DFT results

| compound | case | method | remark | result |
|---|---|---|---|---|
| the reaction cyclo[C(CHO)CHCHCHCH]* + O* → cyclo[C(CO)CHCHCHCH]* + OH* on Rh(100) | - | optB88-vdW//rev-vdW-DF2 | not checked against measurements | reaction energy with each species adsorbed separately 0.03 eV |
| Si(100)-(2×1), with one F on each dimer atom | etch step (*Ge)(*Si)(*SiF)SiF + F(g) → Si-F-Si, with the radical bridging the two atoms whose bond has parted (F• breaking the Si-Si dimer bond; Ge in place of one of the site's Si neighbours), 1.18 nm² cell | HSE06-D3(BJ)//r2SCAN+rVV10 | not checked against measurements; the product isn't quite the equation's | reaction energy from the separated reactants to the product, at the best site found -3.84 eV |
| the reaction CH2NH2* → CHNH2* + H* on Si-terminated Mo5Si3(110) | - | optB88-vdW//rev-vdW-DF2 | not checked against measurements | reaction energy with each species adsorbed separately -0.02 eV |
| hydroxylated α-cristobalite SiO<sub>2</sub>(101) with 4.9 single silanols per nm² | etch step (*O)SiF3 + HF(g) + NH3(g) → *OH + NH3(g) + SiF4(g) (HF breaking the last Si-O back bond, with NH3 as the proton's relay; once the site has reacted with 2 HF), 1.63 nm² cell | r2SCAN+rVV10 | not checked against measurements | overall reaction energy, separated reactants to separated products -0.16 eV; reaction energy from the separated reactants to the adsorbed products, before desorption -1.08 eV; combined desorption energy of the two gas-phase products 0.92 eV |
| amorphous Zn2SiO4 | reaction Si-O + H2 → Si-H + H-O of one molecule with one Si-O bond, at one 1.62 Å bond picked for a low transition state, with the attacked Si bonded to 4 O, and the leaving O to 1 Si and 2 Zn at angles of 120° and 141° to the bond | r2SCAN+rVV10 | this method missed its lab check on reaction energies; a learned potential made the glass; other bonds change too; the search is unsure in glasses with a metal; reducing the cations instead may be far more favourable; the attacked bond doesn't fully break | E(product) − E(empty glass) − E(free molecule) 0.91 eV |
| hydroxylated rutile SnO<sub>2</sub>(110) with 4.7 terminal and 4.7 bridging OH groups per nm² | reaction O-Sn(iPr)(NMe2)2* + H2O → O-Sn(iPr)(NMe2)(OH)* + HNMe2 (co-reactant's ligand exchange; following O-H* + Sn(iPr)(NMe2)3 → O-Sn(iPr)(NMe2)2* + HNMe2; the grafted Sn is bonded to one O of the surface), 1.29 nm² cell | rev-vdW-DF2//r2SCAN+rVV10 | not checked against measurements; charge probably enters the slab's conduction band, so it's sensitive to the k-mesh and method; sensitive to the slab's thickness | best-site reaction energy including product desorption, from separated reactants to separated products (best of the sites found) -0.32 eV |
| the reaction chd* → cyclo[CH2CHCHCHCHCH]* + H* on Ru(0001) precovered with 5.9 Cl per nm² | 1.02 nm² cell, chd: 1,3-cyclohexadiene | optB88-vdW//rev-vdW-DF2 | not checked against measurements | reaction energy with each species adsorbed separately -0.32 eV |
| glassy LaAlO<sub>3</sub> | reaction Al-O + H2O → Al-OH + H-O of one molecule with one Al-O bond, at one 1.75 Å bond picked as typical, with the attacked Al bonded to 4 O, and the leaving O to 2 Al and 2 La at angles of 85°, 121° and 126° to the bond | r2SCAN on r2SCAN+rVV10 geometries | the same calculation in r2SCAN+rVV10 missed its lab check on reaction energies; a learned potential made the glass; other bonds change too; the search is unsure in glasses with a metal | E(product) − E(empty glass) − E(free molecule) 0.45 eV |
| reaction Ir(EtCp)(cod)* → Ir(cyclo[CCH2CH2CHCHCH2CH2CH])(EtCp)* + H* on Ir(100) | cod: 1,5-cyclooctadiene | rev-vdW-DF2 | this method puts whole depositions too far uphill; an adsorbate's ring lies on the surface, and has nearly left its metal | reaction energy with each species adsorbed separately -3.50 eV |
| dissociation of adsorbed cyclo[CH(SiI<sub>3</sub>)CHCHCHCH] into adsorbed cyclo[CH(SiI<sub>2</sub>)CHCHCHCH] and adsorbed I on the Si-terminated ZrSi<sub>2</sub>(021) slab (axis convention c < a < b) | - | RPBE//rev-vdW-DF2 | not checked against measurements | reaction energy with each species adsorbed separately -0.55 eV |
| otherwise H-covered InN(0001)-2×2 with N adatoms | reaction SiH3* + H* → SiH4(g) (recombinative desorption) at an adatom and the nearest rest atom (N-SiH3 and In-H), 1.30 nm² cell | r2SCAN+rVV10 | not checked against measurements; a structure isn't fully relaxed; the reference surface relaxed to a lower form | reaction energy with products at infinite separation 3.22 eV; product desorption energy 0.43 eV |
| surface reaction Ta(CH<sub>3</sub>OH)(CH<sub>3</sub>O)<sub>3</sub>(NH)* → Ta(CH<sub>3</sub>O)<sub>3</sub>(NH)* + CH<sub>3</sub>OH* on the N termination of ε-phase TaN(10-11) | - | r2SCAN+rVV10//rev-vdW-DF2 | this method puts whole depositions too far uphill | reaction energy with each species adsorbed separately -0.97 eV |
| adsorbate-free GaSb(110) | etch step XeF2(g) → 2 F (each on 1 Ga) + Xe (near the surface, with no covalent bond to it) (XeF2 breaking its Xe-F bond), 1.58 nm² cell | HSE06-D3(BJ)//r2SCAN+rVV10 | not checked against measurements | reaction energy from separated reactants to product -5.12 eV |
| SiH<sub>4</sub>* + I* → SiH<sub>3</sub>* + HI* on Mo(321) (6.3 I/nm² precoverage) | 1.11 nm² cell | RPBE//rev-vdW-DF2 | not checked against measurements; an adsorbed state may be short-lived; it may split as it lands | reaction energy with each species adsorbed separately 0.81 eV |
| surface reaction Al(CH<sub>3</sub>)<sub>3</sub>(a) → Al(CH<sub>3</sub>)<sub>2</sub>(a) + CH<sub>3</sub>(a) on Al-terminated RuAl(100) with Cl preadsorbed at 5.6 atoms nm⁻² | 1.07 nm² cell | rev-vdW-DF2 | this method puts whole depositions too far uphill; the search may have missed a lower arrangement of the layer | reaction energy with each species adsorbed separately -0.14 eV |
| reaction Zr(C2H5)Cp2Cl* → Zr(C2H4)Cp2Cl* + H* on Al-terminated D023-ZrAl3(110) | - | RPBE//rev-vdW-DF2 | this method puts whole depositions too far uphill | reaction energy with each species adsorbed separately 0.24 eV |
| (2×1) Si<sub>0.5</sub>Ge<sub>0.5</sub>(100) with one hydrogen atom chemisorbed on each atom of the surface dimers | etch step (*Ge)(*Si)GeH2 + H(g) → (*Ge)GeH3 + *Si• (H• breaking the Ge-Si back bond, from the Ge side; once the site has reacted with 1 H2), at a site with one Ge that starts bonded to H at 1.53, H at 1.54, Si at 2.39 and Ge at 2.43 Å, whose 2.39 Å bond breaks, 1.22 nm² cell | HSE06-D3(BJ)//r2SCAN+rVV10 | not checked against measurements; one random arrangement of the alloy | reaction energy from separated reactants to product -0.90 eV |
| the reaction AlH(CH3)2* → Al(CH3)2* + H* on Al-terminated θ-CuAl2(001) precovered with 2.2 Me-amd per nm² | 1.83 nm² cell, Me-amd: N,N'-dimethylacetamidinate | RPBE//rev-vdW-DF2 | this method puts whole depositions too far uphill; the layer has a lower arrangement that the search missed | reaction energy with each species adsorbed separately 0.51 eV |
| H transfer from adsorbed CH<sub>3</sub>CNCH<sub>3</sub> to the Ni/Si-terminated NiSi(010) surface (unit cell with b < a < c) to give CH<sub>3</sub>CNCH<sub>2</sub>* and H* | - | optB88-vdW//rev-vdW-DF2 | not checked against measurements | reaction energy with each species adsorbed separately 0.23 eV |
| reaction of adsorbed AlH<sub>3</sub> with adsorbed CuI to form adsorbed AlH<sub>3</sub>I and an adsorbed copper atom on Al/Cu-terminated η2-CuAl(001), with cell axes ordered b < c < a | - | r2SCAN+rVV10//rev-vdW-DF2 | this method puts whole depositions too far uphill | reaction energy with each species adsorbed separately 0.39 eV |
| reaction of adsorbed SiN(CH<sub>3</sub>)<sub>2</sub> with adsorbed H to give adsorbed HN(CH<sub>3</sub>)<sub>2</sub> and adsorbed Si on the (110) surface of CoSi<sub>2</sub> terminated by both Co and Si | - | optB88-vdW//rev-vdW-DF2 | not checked against measurements | reaction energy with each species adsorbed separately 0.17 eV |
| the reaction SiH3CH3* → SiH2CH3* + H* on Si/Ti-terminated Ti5Si3(0001) | - | r2SCAN+rVV10//rev-vdW-DF2 | not checked against measurements; run without spin, with rev-vdW-DF2's change with spin added; the program warned about an electronic state | reaction energy with each species adsorbed separately -1.11 eV |
| dissociation of Si<sub>3</sub>H<sub>8</sub>* into SiH<sub>3</sub>SiHSiH<sub>3</sub>* and H* on the Si-terminated C54 TiSi<sub>2</sub>(111) surface precovered with 5.9 I atoms/nm² | 1.36 nm² cell | rev-vdW-DF2 | not checked against measurements; it may split as it lands; the surface itself rearranges; the layer rearranges into a higher form than its reference, and a lower one may exist; the layer has a lower arrangement that the search missed | reaction energy with each species adsorbed separately -0.04 eV |
| amorphous Ta3N5 | reaction Ta-N + NH3 → Ta-NH2 + H-N of one molecule with one Ta-N bond, at one 1.97 Å bond picked for a low transition state, with the attacked Ta bonded to 5 N, and the leaving N to 3 Ta at angles of 100° and 135° to the bond | rev-vdW-DF2 on r2SCAN+rVV10 geometries | the same calculation in r2SCAN+rVV10 missed its lab check on reaction energies; a learned potential made the glass; other bonds change too; the search is unsure in glasses with a metal; the attacked bond doesn't fully break | E(product) − E(empty glass) − E(free molecule) -0.10 eV |
| fluorinated (-111) surface of monoclinic HfO<sub>2</sub> with 18.3 F atoms per nm² | etch step *HfF4 + *O + HF(g) + HF(g) → *HfF4-F + *O-H + HF(g) (HF splitting its H-F bond over HfF4 and O, with a second HF as the proton's relay), at a site where one Hf atom starts bonded to O at 1.96, O at 1.98, O at 2.22, F at 2.01, F at 2.05, F at 2.14, F at 2.34 Å, 1.31 nm² cell | ωB97M-V//r2SCAN+rVV10 | not checked against measurements; an adsorbed atom ends beneath the surface; other bonds change too; the surface is metastable, as it has a lower form | energy of the separated products relative to the separated reactants, at the most favourable site found -0.06 eV |
| N atom transfer from adsorbed CHCHN to the Al-terminated Ni<sub>2</sub>Al<sub>3</sub>(10-11) surface, leaving C<sub>2</sub>H<sub>2</sub>* | - | r2SCAN+rVV10//rev-vdW-DF2 | not checked against measurements | reaction energy with each species adsorbed separately -1.25 eV |
| ligand-loss step Al(dmap)(CH<sub>3</sub>)* → Al(CH<sub>3</sub>)* + dmap* on the Al-terminated (100) facet of NiAl | dmap: 1-dimethylamino-2-propoxide | optB88-vdW//rev-vdW-DF2 | this method puts whole depositions too far uphill | reaction energy with each species adsorbed separately -0.49 eV |
| the reaction H2* + F* → HF* + H* on Si-terminated HfSi(210) (axes b < c < a) | - | r2SCAN+rVV10//rev-vdW-DF2 | not checked against measurements | reaction energy with each species adsorbed separately 1.27 eV |
| glassy Al<sub>2</sub>SiO<sub>5</sub> | reaction Al-O + NH3 → Al-NH2 + H-O of one molecule with one Al-O bond, mean over 2 typical bonds | PBE0-D3(BJ) on r2SCAN+rVV10 geometries | the same calculation in r2SCAN+rVV10 missed its lab check on reaction energies; a learned potential made the glass; the search is unsure in glasses with a metal; at some sites the attacked bond doesn't fully break | E(product) − E(empty glass) − E(free molecule) 1.84 eV |
| α-AlF3(01-12) at its fivefold site | ligand transfer F* + BCl3 → Cl* + BFCl2, which hands Cl to a top Al atom (originally bonded to 5 F), 1.92 nm² cell | rev-vdW-DF2//r2SCAN+rVV10 | not checked against measurements; the ligand ends on another atom | reaction energy from the most strongly bound state found to the separated products 0.94 eV |
| decomposition of adsorbed Al(CH<sub>3</sub>)<sub>2</sub>F to adsorbed Al(CH<sub>3</sub>)F and adsorbed CH<sub>3</sub> on the Pt(111) surface | - | RPBE//rev-vdW-DF2 | this method puts whole depositions too far uphill; a bond is so stretched that an adsorbate may be little more than its pieces | reaction energy with each species adsorbed separately -0.56 eV |
| clean (001) surface of anatase TiO<sub>2</sub> | etch step *Ti + *OH + HBr(g) → *Ti-Br + H2O(g) (HBr turning OH into H2O; once the site has reacted with 1 HBr), 1.28 nm² cell | r2SCAN+rVV10 | not checked against measurements; the surface is metastable, as it has a lower form | overall reaction energy, separated reactants to separated products -0.23 eV |